{"formula": "reaction Ru(EtCp)(dmpd)* → Ru(dmpd)* + (EtCp)* on Ru(0001) precovered with 0.6 (EtCp) per nm²", "case": "1.59 nm² cell, dmpd: 2,4-dimethylpentadienyl", "xc": "harmonic transition-state theory on rev-vdW-DF2", "remark": "this method missed its lab check on clean surfaces' barriers; DFT didn't follow the whole path; the saddle is mainly another motion than the bond's breaking; may be too fast, as any rise to the separated fragments isn't counted", "log10 of the forward rate constant in s⁻¹ (200 °C)": 2.5, "log10 of the forward rate constant in s⁻¹ (300 °C)": 4.4, "log10 of the forward rate constant in s⁻¹ (400 °C)": 5.7}
{"formula": "the reaction HCl* → Cl* + H* on Mo/Si-terminated tetragonal MoSi2(110)", "xc": "harmonic transition-state theory on r2SCAN+rVV10//rev-vdW-DF2", "remark": "the same calculation in rev-vdW-DF2 missed its lab check on barriers; the saddle is mainly another motion than the bond's breaking", "log10 of the forward rate constant in s⁻¹ (200 °C)": 12.9, "log10 of the forward rate constant in s⁻¹ (300 °C)": 12.9, "log10 of the forward rate constant in s⁻¹ (400 °C)": 12.9, "log10 of the backward rate constant in s⁻¹ (300 °C, per site at unit coverages)": 2.5, "log10 of the reaction probability per collision from the gas (300 °C)": 0.0}
{"formula": "loss of a single Cl ligand (Al(acac)Cl2* → Al(acac)Cl* + Cl*) on IrAl(110) with mixed Al/Ir termination", "case": "acac: acetylacetonate", "xc": "harmonic transition-state theory on optB88-vdW//rev-vdW-DF2", "remark": "the same calculation in rev-vdW-DF2 missed its lab check on barriers", "log10 of the forward rate constant in s⁻¹ (200 °C)": 8.5, "log10 of the forward rate constant in s⁻¹ (300 °C)": 9.2, "log10 of the forward rate constant in s⁻¹ (400 °C)": 9.7, "log10 of the backward rate constant in s⁻¹ (300 °C, per site at unit coverages)": 6.6, "log10 of the reaction probability per collision from the gas (300 °C)": 0.0}
{"formula": "dissociation step *CHNH → *CH + *NH on the (321) facet of Mo", "xc": "harmonic transition-state theory on r2SCAN+rVV10//rev-vdW-DF2", "remark": "the same calculation in rev-vdW-DF2 missed its lab check on barriers", "log10 of the forward rate constant in s⁻¹ (200 °C)": 7.3, "log10 of the forward rate constant in s⁻¹ (300 °C)": 8.3, "log10 of the forward rate constant in s⁻¹ (400 °C)": 9.1, "log10 of the backward rate constant in s⁻¹ (300 °C, per site at unit coverages)": -2.0}